Q: What does PBEsol+DMFT give for a Ni atom occupying an Ag lattice site in tetragonal MnAu2Ag (I-4m2) (sublattice concentration 1/9)?
A: The largest lasting magnetic moment of any d shell in the paramagnetic regime is 3.951 μ_B and the largest instantaneous d-electron local moment is 4.023 μ_B.

Task: estimate the WC result for a neutral O vacancy (site 1 of 2) in monoclinic LuH2O2Cl (P2_1/m) (24-atom simulation cell, with respect to the elemental phases) (remark: doubtful: it includes the strain energy of another functional's geometry).
Answer: E_form 4.56 eV

Q: What does HSE06+D3 give for a two-dimensional (2D) nanosheet of monoclinic SnPt3S2Se6 (Pm) (thickness of 2 layers)?
A: The mean distance to the closest neighbouring atom is 2.463 Å, the thickness excluding van der Waals radii is 8.935 Å and the average spacing between neighboring layers is 5.753 Å.

Q: What does DFT-r2SCAN give for W substituting for As in TaAs (I41md) (1 in 18)?
A: The length of lattice vector a is 3.480 Å, the unit-cell parameter c is 11.52 Å, the doped-site bond distance d_avg, averaged over the 6 nearest neighbours is 2.648 Å and the relative change in mean atomic volume is 0.411 %.

Q: What does DFT-HSE06 give for GeSbTe3 (P21/m) (remark: doubtful: it includes the strain energy of another functional's geometry)?
A: The ΔE_f is -0.05 eV per atom.

Q: What does DFT-PBEsol give for an O atom occupying a N lattice site in cubic Ca3GaN (Pm-3m) (sublattice concentration 1/7) (remark: doubtful: the average over energy may be far from the value at the Fermi level itself, and can even change the other way)?
A: The average DOS within approximately ±0.4 eV of the Fermi level is 0.684 states/eV per atom.

Q: What does DFT-HSE06 give for Zn substituting for Rh in TiRh3 (Pm-3m) (1 in 24)?
A: The average DOS within approximately ±0.4 eV of the Fermi level is 0.547 states/eV per atom.

Task: estimate the r2SCAN+D3(BJ)-ATM result for Ca4Al2N (I41/amd).
Answer: ΔE_f -0.60 eV per atom

Task: estimate the DFT-PBEsol result for a neutral Ta vacancy in Ta2CN (Cmc21) (32-atom cell).
Answer: average DOS within approximately ±0.4 eV of the Fermi level 0.456 states/eV per atom

Task: estimate the r2SCAN-L result for rhombohedral PtNiPb2O6 (R3) (remark: not the ground state).
Answer: average DOS within approximately ±0.4 eV of the Fermi level 0.290 states/eV per atom, spin polarisation of the electronic states near the Fermi level -16.95 % and maximum local spin moment 1.534 μ_B

Q: What does mBEEF give for the (11-20) surface of RbPbTlBr6 (P312) (3.8 Å film) (remark: doubtful: it includes the strain energy of another functional's geometry)?
A: The specific surface energy is 0.10 J m-2.

Task: estimate the HLE17 result for Lu4V4SeO15 (P1).
Answer: computed widest band gap in the vicinity of the Fermi level 1.123 eV and computed HOMO-LUMO energy gap ΔE_HL 1.123 eV

Task: estimate the DFT-PBEsol result for pseudobrookite Sc2TiO5.
Answer: m_h* (harmonic average over directions) 1.372 m_0

Q: What does DFT-r2SCAN give for a neutral Al vacancy in orthorhombic In3AlP3As (Pmm2) (32 atoms per supercell)?
A: The mean radial shift ⟨Δr⟩ of the defect's first neighbours (negative if inward) is 0.018 Å and the largest atomic shift in the host crystal is 0.080 Å.

Q: What does MACE-MPA-0 (machine-learned potential) give for monoclinic Cd2MgZn3O6 (Cm)?
A: The cell volume per atom is 13.7 Å3/atom.

Q: What does DFT-r2SCAN give for a (100)-oriented surface of tetragonal Fe4RhPd4 (I4/mmm) (film thickness 7.9 Å)?
A: The average DOS within approximately ±0.2 eV of the Fermi level is 0.772 states/eV per atom, the spin polarisation of the electronic states near the Fermi level is -70.48 % and the maximum local spin moment is 3.340 μ_B.

Q: What does DFT-r2SCAN give for a (001) surface slab of TiPSe (with a thickness of about 12 Å, orientation given in the ordered crystal's own axes)?
A: The average DOS within approximately ±0.2 eV of the Fermi level is 0.348 states/eV per atom.

Task: estimate the PET-OMat-S (machine-learned potential) result for Sb substituting for Ge (site 5 of 5) in SnGe5 (P21) (1 in 20).
Answer: energy of substitution 0.02 eV

Task: estimate the DFT-PBEsol result for Pd2Co2Ni2Ge3 (Amm2).
Answer: average DOS within approximately ±0.4 eV of the Fermi level 0.862 states/eV per atom, spin polarisation of the electronic states near the Fermi level -11.27 % and maximum local spin moment 0.370 μ_B

Task: estimate the DFT-PBEsol result for a neutral Cd vacancy (site 4 of 4) in monoclinic Cd4S3Se (Pm) (32-atom simulation cell, with respect to the elemental phases).
Answer: E_form 3.84 eV

Task: estimate the DFT-r2SCAN result for a (010)-oriented surface of orthorhombic ZnVO3 (Cmcm) (film thickness 5.1 Å).
Answer: ionization potential 5.65 eV

Q: What does SOGGA give for TaV2Ni (Ama2)?
A: The cell volume per atom is 13.5 Å3/atom.

Task: estimate the DFT-PBEsol result for triclinic Al3Ga2NP4 (P1).
Answer: cell volume per atom 17.9 Å3/atom

Task: estimate the r2SCAN+rVV10 result for GaAlCl4 (P21/c).
Answer: ΔE_f -1.52 eV per atom

Q: What does vdW-DF3-opt1 give for tetragonal MoNi2 (I4/mmm)?
A: The lowest optical-branch frequency at the BZ center (negative for an imaginary mode) is 167.8 1/cm.

Q: What does DFT-HSE06 give for tetragonal Cd2OS (I-42d)?
A: The ΔE_f is -0.85 eV per atom.

Q: What does rVV10 give for a sheet of Hf4ZrS4Se6 (Cm) (1 layer)?
A: The ΔE_f is -1.35 eV per atom.

Task: estimate the rev-vdW-DF2 result for a (001) film of WPd4 (about 8 Å thick, with Ni for the outermost Pd).
Answer: average DOS within approximately ±0.2 eV of the Fermi level 1.020 states/eV per atom

Task: estimate the SCAN result for CsKS (Pnma).
Answer: conduction-band effective mass 0.31 m_0

Q: What does r2SCAN+SOC give for a neutral Al vacancy (site 1 of 3) in Ca2PdZn3Al4 (P-4m2) (30-atom cell, from the pure elements) (remark: doubtful: it includes the strain energy of another functional's geometry)?
A: The E_form is 1.78 eV.

Task: estimate the DFT-PBEsol result for a La atom occupying a Sr lattice site (next to 12 Al, 1 Ca and 3 Sr) in monoclinic Sr3CaAl8 (Cm) (sublattice concentration 1/9).
Answer: length of lattice vector a 9.941 Å, length of lattice vector b 5.738 Å, unit-cell parameter c 9.953 Å, doped-site bond distance d_avg, averaged over the 16 nearest neighbours 3.396 Å and relative change in mean atomic volume -0.503 %

Task: estimate the MS-PBEl result for a (100)-oriented surface of tetragonal Hf2Ni2Au (P4/mbm) (film thickness 10.4 Å).
Answer: computed bandgap 0.00 eV